{"compound": "Ti4NiIr", "space_group": "P4/mmm", "method": "r²SCAN", "orbital-resolved DOS at E_F for Ti 3d (eV⁻¹ per Ti atom)": 0.51, "orbital-resolved DOS at E_F for Ni 3d (eV⁻¹ per Ni atom)": 0.45, "orbital-resolved DOS at E_F for Ir 5d (eV⁻¹ per Ir atom)": 0.24}
{"compound": "Y2HfPt4Ga3", "space_group": "P-4m2", "method": "r²SCAN", "orbital-resolved DOS at E_F for Y 4d (eV⁻¹ per Y atom)": 0.97, "orbital-resolved DOS at E_F for Hf 5d (eV⁻¹ per Hf atom)": 0.99, "orbital-resolved DOS at E_F for Pt 5d (eV⁻¹ per Pt atom)": 0.24, "orbital-resolved DOS at E_F for Ga 4s (eV⁻¹ per Ga atom)": 0.045, "orbital-resolved DOS at E_F for Ga 4p (eV⁻¹ per Ga atom)": 0.47}